Computed values

We ran GGA-PBEsol on the (11-20) surface of alpha-NiS (P63/mmc) (3.4 Å film) and found that its surface energy per unit area is 0.28 J m⁻².
We ran r²SCAN on Nb₂AlC MAX phase (101̄0) (P6₃/mmc) (film thickness 5.4 Å) and found that its surface energy per unit area is 2.72 J m⁻².
We ran PET-OMat-S (machine-learned potential) on the (100) surface of SnPtTe4 (C2/m) (16.4 Å film) and found that its surface energy per unit area is -0.01 J m⁻².
When the (0001) surface of TaSi (P63/mmc) (4.9 Å film) is calculated with PET-OMat-S (machine-learned potential), the surface energy per unit area is 1.36 J m⁻².